Calculated properties

* Cd<sub>7</sub>MnAs<sub>16</sub> in C2, no. 5, intermediate pair configuration: DFT (PBEsol) net magnetic moment of the simulation cell (spin only) 9.984 μ_B, largest single-site spin moment (m<sub>max</sub>) 4.174 μ_B, pair interaction energy (negative = attractive) -0.028 eV
* Y<sub>6</sub>PSe<sub>3</sub>S<sub>2</sub> in C2/m, no. 12, neutral Se on the S site, relative to the pure elements, supercell of 36 atoms: DFT (r2SCAN) defect formation energy 0.60 eV
* In<sub>2</sub>Pt in Fm-3m, no. 225, As substitutional on Pt, on 1 of 8 sublattice sites: DFT-LDA (remark: doubtful: it includes the strain energy of another functional's geometry) energy of substitution 0.86 eV
* ordered Hf<sub>0.5</sub>Zr<sub>0.5</sub>SSe in P3m1, no. 156, Br substitutional on S (site 3 of 4), on 1 of 12 sublattice sites: HSE06+D3(BJ) calculated energy of the lowest unoccupied state relative to the highest occupied state 0.000 eV
* TaRu3IrCo3 in P-4m2, neutral Ir vacancy, 32-atom cell, from the pure elements: DFT-LDA (remark: doubtful: it includes the strain energy of another functional's geometry) defect formation energy 3.18 eV
* Ag<sub>2</sub>GeTe<sub>3</sub> in Imm2, no. 44: optB88-vdW (remark: doubtful: it includes the strain energy of another functional's geometry) enthalpy of formation 0.00 eV atom⁻¹
* Ir<sub>3</sub>Ru<sub>3</sub>V<sub>2</sub> in Pm, no. 6: BEEF-vdW electronic density of states near the Fermi level (within about 0.4 eV) 0.977 states/eV per atom
* SnHf<sub>3</sub>O<sub>8</sub> in P2, no. 3, Zr substitutional on Hf (site 1 of 3), on 1 of 6 sublattice sites: DFT (PBEsol) energy of substitution 0.17 eV
* ordered Ta<sub>1.5</sub>Nb<sub>0.5</sub>Mo in P4/mmm, no. 123, (110) surface plane, 9.1 Å thin film: DFT (PBEsol) work function φ 4.66 eV
* Cu<sub>3</sub>SbTe<sub>4</sub> in Pmn2<sub>1</sub>, no. 31: r2SCAN+D3(BJ)-ATM enthalpy of formation -0.06 eV atom⁻¹
* Rh<sub>7</sub>Y in Fm-3m, no. 225, Cu substitutional on Rh (next to 12 Rh), on 1 of 28 sublattice sites: DFT (PBEsol) electronic density of states near the Fermi level (within about 0.4 eV) 1.018 states/eV per atom
* ordered Hf<sub>0.5</sub>Ti<sub>2.5</sub>N<sub>2</sub>O<sub>3</sub> in Cm, no. 8, Ge substitutional on Ti (site 2 of 5), on 1 of 15 sublattice sites: DD-RSH-CAM calculated widest gap in the density of states around E<sub>F</sub> 3.652 eV, calculated energy of the lowest unoccupied state relative to the highest occupied state 3.652 eV
* Zn8S3Se3Te2 in P3m1, neutral Zn vacancy (site 4 of 8), 48-atom cell, from the pure elements: r2SCAN+D3(BJ) defect formation energy 3.28 eV
* Mg<sub>2</sub>EuH<sub>6</sub> in P4/mmm, no. 123, Co substitutional on Mg, on 1 of 8 sublattice sites: HISS calculated widest gap in the density of states around E<sub>F</sub> 1.562 eV, calculated energy of the lowest unoccupied state relative to the highest occupied state 1.562 eV, net magnetic moment of the simulation cell (spin only) 29 μ_B, largest single-site spin moment (m<sub>max</sub>) 6.839 μ_B
* VHf<sub>3</sub>C<sub>2</sub>As<sub>2</sub> in P3m1, no. 156, neutral vanadium on the Hf site (site 2 of 3), 32-site supercell: r2SCAN+SOC electronic density of states near the Fermi level (within about 0.4 eV) 0.420 states/eV per atom
* GaFe<sub>2</sub>Ti<sub>3</sub> in P4/mmm, no. 123, (101) surface plane, 8.3 Å thin film: DFT (PBEsol) work function φ 3.89 eV
* Rb2MnI6 in Fm-3m, (111) surface, 19.2 Å film: WC (remark: doubtful: it includes the strain energy of another functional's geometry) surface energy σ 0.06 J m-2
* PdLaGeP in P4/nmm, no. 129, (100) surface plane, 10.4 Å thin film: DFT (PBEsol) work function φ 3.80 eV
* ZnCu<sub>2</sub>I<sub>4</sub> in P-42m, no. 111, neutral Cu self-interstitial, relative to the pure elements, supercell of 28 atoms: SevenNet-l3i5+D3(BJ) (machine-learned potential) defect formation energy 0.95 eV
* Co<sub>2</sub>LaSiP in I4mm, no. 107, C substitutional on P, on 1 of 5 sublattice sites: PBEsol+DMFT largest persistent d-electron local moment in the paramagnet 0.325 μ_B, largest instantaneous d-electron local moment 1.415 μ_B
* Cu<sub>2</sub>Pt<sub>7</sub>Ba<sub>3</sub> in R-3m, no. 166, neutral vacancy on the Pt sublattice (7-fold site), 36-site supercell: DFT (PBEsol) electronic density of states near the Fermi level (within about 0.4 eV) 0.441 states/eV per atom
* Zn<sub>4</sub>Ag in I4/mmm, no. 139, (001) surface plane, 9.6 Å thin film: hybrid DFT (HSE06) (remark: doubtful: it includes the strain energy of another functional's geometry) surface energy σ 1.04 J m-2
* high-pressure UO<sub>3</sub>, P substitutional on O (site 1 of 3), on 1 of 24 sublattice sites: GAM net magnetic moment of the simulation cell (spin only) 0.999 μ_B, largest single-site spin moment (m<sub>max</sub>) 0.351 μ_B
* Sc<sub>3</sub>LuC<sub>3</sub> in Cc, no. 9: DFT (r2SCAN) average volume per atom 13.9 Å³ per atom
* ordered Hf<sub>0.5</sub>Zr<sub>0.5</sub>STe, neutral vacancy on the Te sublattice in a sheet, 36-site supercell: hybrid DFT (HSE06) calculated widest gap in the density of states around E<sub>F</sub> 0.657 eV
* Zn<sub>2</sub>CdRb<sub>2</sub>O<sub>4</sub> in C2/m, no. 12: r2SCAN+D4 (remark: doubtful) reciprocal of the direction-averaged inverse hole effective mass 1.699 mₑ
* mullite-type Fe<sub>4</sub>Bi<sub>2</sub>O<sub>9</sub>: hybrid DFT (HSE06) (remark: not the ground state; doubtful: it includes the strain energy of another functional's geometry) enthalpy of formation -1.53 eV atom⁻¹
* AgIrZrSc in F-43m, no. 216, (110) surface plane, 9.3 Å thin film: SG4 electronic density of states near the Fermi level (within about 0.2 eV) 0.838 states/eV per atom
* Al<sub>6</sub>P<sub>5</sub>Sb in C2, no. 5, S substitutional on Sb, on 1 of 4 sublattice sites: hybrid DFT (HSE06) (remark: doubtful: it includes the strain energy of another functional's geometry) energy of substitution -0.72 eV
* graphite (C) in P63/mmc, Co substituting for C (site 1 of 2), 3.57% Co: r2SCAN+rVV10 (remark: doubtful: the moment doesn't fit the electron count, so bands are partly filled on this k-mesh) calculated energy of the lowest unoccupied state relative to the highest occupied state 0.000 eV
* Rh<sub>2</sub>B in Pnma, no. 62, (010) surface plane, 3.8 Å thin film: hybrid DFT (HSE06) electronic density of states near the Fermi level (within about 0.2 eV) 0.731 states/eV per atom
* ZrHf<sub>2</sub>C<sub>2</sub>N in P-3m1, no. 164, (10-10) surface plane, 11.3 Å thin film: DFT (PBEsol) electronic density of states near the Fermi level (within about 0.2 eV) 0.404 states/eV per atom